amorphous La2Si2O7 network, reaction La-O + H2S → La-SH + H-O of one molecule with one La-O bond, at one 2.41 Å bond picked for a low transition state, with the attacked La bonded to 7 O, and the leaving O to 1 Si and 2 La at angles of 97° and 121° to the bond, before the molecule comes by r2SCAN+rVV10 (remark: a learned potential made the glass) → Bader charge of the attacked La 2.23 e, Bader charge of the leaving O -1.55 e